Computed values

- PtRu (P-6m2), (11-20) slab, 4.1 Å film: PBEsol specific surface energy 2.73 J/m^2
- BiSnCuSe3 (P21/m), (010) slab, 8.1 Å film: r2SCAN specific surface energy 0.21 J/m^2